DFT results

With optB88-vdW, we obtain for trigonal ZnAl2HfO6 (space group P-3m1) a conduction-band effective mass of 1.59 m_0.
With PET-OMat-S (machine-learned potential), we obtain for rhombohedral Ga5PAs4 (space group R3m) (+0.5% (0001) biaxial strain) a ΔE vs. the undeformed cell of 0.529 meV/atom and an average in-plane stress (σ_xx + σ_yy)/2 (tensile > 0) of 0.721 GPa.